DFT results

Task: estimate the OFR2 result for ReIr5 (Cmmm).
Answer: density of states within about 0.2 eV of the Fermi energy 0.784 states/eV per atom